Calculated properties

O₆Si₂Zr (space group C222) was studied in B3LYP, where its computed energy gap equals 6.90 eV.

AlB3P4 (space group P-43m) was studied in HSE06, where its computed energy gap equals 1.81 eV.

Within PBEsol, an anticotunnite sodium sulphide(001) slab (16.6 Å film) is found to have an EA of 2.04 eV.

Within r²SCAN, AlGa₂InN₈Sc₄ (space group P2/m) is found to have a cell volume per atom of 10.8 Å3/atom.